Simulation summary

PH4I (P4/nmm), Mo at the P position, 1 of 8 replaced by LDA (remark: doubtful: it includes the strain energy of another functional's geometry) → energy of substitution 4.36 eV
tantalum disilicide (P3112), Ru at the Ta position, 1 of 9 replaced by r²SCAN → energy of substitution 0.74 eV
PtTiS4 (P-3m1), N at the S position (next to 3 Ti), 1 of 16 replaced by vdW-DF2 (remark: doubtful: it includes the strain energy of another functional's geometry) → energy of substitution 1.26 eV
GeI2 (P63mc), Au substituting for Ge, 1 in 8 by rVV10 → energy of substitution 1.52 eV